AgNi2Sb (P4/mmm) by PBEsol -> density of states within about 0.2 eV of the Fermi energy 0.692 states/eV per atom, mean Fermi speed 4.239 10⁵ m/s, modulus of rigidity (Hill average) 35.60 GPa, polycrystalline Young's modulus (Hill) 99.07 GPa, elastic modulus C11 228.9 GPa, elastic modulus C12 82.90 GPa
Cr5W4 (P-3m1) by PBEsol -> density of states within about 0.2 eV of the Fermi energy 0.647 states/eV per atom
Hg3Ir2Sc3 (P-62m), in the unit cell of Sc3Ir2Ag3 by MS-B86bl -> density of states within about 0.2 eV of the Fermi energy 0.619 states/eV per atom
Ir6ScV (P4/mmm), shear strain of +2.25% between the [100] and [001] directions by SCAN+rVV10 -> density of states within about 0.2 eV of the Fermi energy 0.706 states/eV per atom
Y4Co4InGa (C2), spins ferromagnetic by LDA -> density of states within about 0.2 eV of the Fermi energy 0.871 states/eV per atom, maximum spin magnetic moment on a single atom 0.000 μ_B
Ti8Ir (I4/mmm), at 4 GPa by PBEsol -> density of states within about 0.2 eV of the Fermi energy 1.646 states/eV per atom
C2HfTi2 (P3m1), under 2.5 GPa pressure by WC -> density of states within about 0.2 eV of the Fermi energy 0.388 states/eV per atom
MoP2Re (P6_3/mmc) by LDA -> density of states within about 0.2 eV of the Fermi energy 0.377 states/eV per atom
BInP2 (P3m1), (0001) plane strained biaxially by +1.5% by LDA+SOC -> density of states within about 0.2 eV of the Fermi energy 0.125 states/eV per atom
CaMnPd (Imma) by HISS (remark: not the ground state) -> density of states within about 0.2 eV of the Fermi energy 0.459 states/eV per atom, spin polarization P close to the Fermi level -33.97 %, maximum spin magnetic moment on a single atom 4.420 μ_B
hR24-tungsten triboride by rVV10 -> density of states within about 0.2 eV of the Fermi energy 0.098 states/eV per atom
HfNi2Si2 (I4/mmm), +0.75% uniaxial strain along [100] by HSE06 -> density of states within about 0.2 eV of the Fermi energy 0.320 states/eV per atom
Mo5Nb2 (C2/m) by HSE06 -> density of states within about 0.2 eV of the Fermi energy 0.403 states/eV per atom, modulus of rigidity (Hill average) 113.1 GPa, polycrystalline Young's modulus (Hill) 296.2 GPa, Poisson's ratio νH in the Hill approximation 0.309, longitudinal sound speed in the polycrystalline material 6.443 km/s, transverse elastic wave velocity in the polycrystal 3.385 km/s
Mn3W4 (R-3m) by PBEsol -> density of states within about 0.2 eV of the Fermi energy 0.823 states/eV per atom, spin polarization P close to the Fermi level 40.58 %, modulus of rigidity (Hill average) 116.2 GPa, polycrystalline Young's modulus (Hill) 305.6 GPa, elastic modulus C11 434.9 GPa, elastic modulus C12 206.6 GPa
Al2CrNiRh4 (P4/mmm), in the unit cell of CrRh4NiGa2 by r²SCAN -> density of states within about 0.2 eV of the Fermi energy 0.873 states/eV per atom, spin polarization P close to the Fermi level -5.89 %, maximum spin magnetic moment on a single atom 2.860 μ_B
GaNNb3 (Cmcm) by optB88-vdW -> density of states within about 0.2 eV of the Fermi energy 0.486 states/eV per atom
AlCa2Pd2 (Fdd2) by PBEsol -> density of states within about 0.2 eV of the Fermi energy 0.488 states/eV per atom
Ag2BiIn5Ni2 (P3m1), under 1.5 GPa pressure by r²SCAN -> density of states within about 0.2 eV of the Fermi energy 0.450 states/eV per atom
Ta8V (I4/mmm) by r²SCAN -> density of states within about 0.2 eV of the Fermi energy 1.367 states/eV per atom, modulus of rigidity (Hill average) 63.64 GPa, polycrystalline Young's modulus (Hill) 172.7 GPa, elastic modulus C11 275.4 GPa, elastic modulus C12 163.5 GPa, elastic modulus C13 163.4 GPa
AgCo4Ni3 (P3m1), -2.25% biaxial strain in the (0001) plane by BEEF-vdW -> density of states within about 0.2 eV of the Fermi energy 1.074 states/eV per atom, spin polarization P close to the Fermi level -71.07 %, maximum spin magnetic moment on a single atom 1.726 μ_B, strain energy per atom 15.89 meV per atom, mean in-plane stress σ∥ (positive = tensile) -9.863 GPa
Ti2IrPtNi2Tl2 (P-4m2) by r²SCAN -> density of states within about 0.2 eV of the Fermi energy 0.823 states/eV per atom
Ga2MgTe4 (I422), under 6 GPa pressure by r²SCAN -> density of states within about 0.2 eV of the Fermi energy 0.064 states/eV per atom
CoIrMgSn (F-43m), (110) plane strained biaxially by -1.5% by HLE17 -> density of states within about 0.2 eV of the Fermi energy 0.418 states/eV per atom, mean Fermi speed 6.234 10⁵ m/s, spin polarization P close to the Fermi level -1.87 %, maximum spin magnetic moment on a single atom 1.243 μ_B
GaMg7 (P-6m2), in the unit cell of Mg7Sn by OFR2 (remark: doubtful) -> density of states within about 0.2 eV of the Fermi energy 0.402 states/eV per atom
Cu2GaO2Se2Y (P4mm) by WC -> density of states within about 0.2 eV of the Fermi energy 0.284 states/eV per atom
Ag3Zr (Pm-3m) by TM -> density of states within about 0.2 eV of the Fermi energy 1.442 states/eV per atom, mean Fermi speed 2.573 10⁵ m/s
Pt7Zr (Fm-3m), +3% [111] uniaxial strain by LDA -> density of states within about 0.2 eV of the Fermi energy 1.009 states/eV per atom
LaCuGe (P-6m2), +1.5% biaxial strain in the (0001) plane, other dimensions held by SCAN -> density of states within about 0.2 eV of the Fermi energy 0.570 states/eV per atom, mean Fermi speed 2.536 10⁵ m/s, strain energy per atom 5.551 meV per atom, mean in-plane stress σ∥ (positive = tensile) 3.012 GPa
Cu3HgS3Te (P3m1) by HSE06 -> density of states within about 0.2 eV of the Fermi energy 0.436 states/eV per atom
Mg4Te5Zn (R-3m) by vdW-DF -> density of states within about 0.2 eV of the Fermi energy 0.199 states/eV per atom
SrHg2Ga2 (P4/nmm), +2% biaxial strain in the (110) plane by r²SCAN (remark: doubtful) -> density of states within about 0.2 eV of the Fermi energy 0.330 states/eV per atom
AuNb8 (I4/mmm), (001) plane strained biaxially by +2% by LDA (VWN) -> density of states within about 0.2 eV of the Fermi energy 0.909 states/eV per atom